According to DFT (r2SCAN), monoclinic YScO2(O2) (space group Cm) has a density of 4.67 g/cm³, an energy above competing phases of 76 meV/atom and a cohesive energy of 6.40 eV/atom.
At the DFT (PBEsol) level, cubic scandium titanium nitride (ScTi3N4) (space group Pm-3m) shows a density of 5.24 g/cm³, an energy above competing phases of 32 meV/atom and a states at Fermi level of 0.38 per eV per atom.
At the DFT (r2SCAN) level, tetragonal barium iron antimonide (BaFe2Sb2) (space group I4/mmm) shows a density of 6.30 g/cm³, an energy above competing phases of 130 meV/atom, a cohesive energy of 3.70 eV/atom and a states at Fermi level of 0.07 per eV per atom.
According to r2SCAN+rVV10, rhombohedral indium bismuth antimonide (InBi3Sb6) (space group R-3m) has a density of 8.09 g/cm³, an energy above competing phases of 84 meV/atom, a cohesive energy of 2.67 eV/atom and a states at Fermi level of 0.44 per eV per atom.
At the DFT (r2SCAN) level, hexagonal iron monostannide shows a density of 7.89 g/cm³, an energy above competing phases of 69 meV/atom, a cohesive energy of 3.89 eV/atom and a states at Fermi level of 0.45 per eV per atom.
At the DFT (r2SCAN) level, rhombohedral ZnIn4P4Te (space group R3m) shows a density of 4.85 g/cm³, an energy above competing phases of 76 meV/atom and a cohesive energy of 3.03 eV/atom.
According to DFT (r2SCAN), cubic rubidium potassium bismuth oxide (RbKBi2O6) (space group Fm-3m) has a density of 7.05 g/cm³, an energy above competing phases of 82 meV/atom, a cohesive energy of 3.52 eV/atom and a states at Fermi level of 0.41 per eV per atom.
According to DFT (PBEsol), orthorhombic palladium ditelluride (PdTe2) (space group Pnma) has a density of 8.24 g/cm³, an energy above competing phases of 23 meV/atom and a states at Fermi level of 0.44 per eV per atom. In experiments on PdTe2 (Cd(OH)2 (C6) type, P-3m1), the density is 8.33 g/cm³ (single crystal, pycnometry).
At the DFT (r2SCAN) level, orthorhombic MgZn2Al3Sb3Te3 (space group Pmn21) shows a density of 4.56 g/cm³ and a cohesive energy of 2.96 eV/atom.
According to DFT (r2SCAN), TiNb4 (space group I4/m) has a density of 7.82 g/cm³, an energy above competing phases of 21 meV/atom, a cohesive energy of 6.04 eV/atom and a states at Fermi level of 1.52 per eV per atom.
At the DFT (r2SCAN) level, cubic Zn2Ge3O8 (space group P4332) shows a density of 5.71 g/cm³, an energy above competing phases of 5 meV/atom and a cohesive energy of 4.65 eV/atom. Measurements on it find a density of 5.72 g/cm³ (ordered spinel, X-ray density).
According to DFT (r2SCAN), Be3Ge (space group P-3) (no spin) has a density of 3.57 g/cm³, a cohesive energy of 3.68 eV/atom and a states at Fermi level of 0.109 per eV per atom.
At the DFT (r2SCAN) level, TiTaO4 (space group P2/c) shows a density of 7.23 g/cm³, a cohesive energy of 7.14 eV/atom and a states at Fermi level of 0.037 per eV per atom.
At the r2SCAN+rVV10 level, monoclinic Sc2OSe2 (space group C2/m) shows a density of 4.68 g/cm³, an energy above competing phases of 51 meV/atom and a cohesive energy of 5.90 eV/atom.
At the r2SCAN+rVV10 level, InAl2Sb3 (space group Amm2) shows a density of 4.62 g/cm³, an energy above competing phases of 78 meV/atom and a cohesive energy of 3.23 eV/atom.
At the r2SCAN+U level, monoclinic strontium vanadium oxide (SrV2O4) (space group P21/c) shows a density of 5.32 g/cm³ and an energy above competing phases of 10 meV/atom.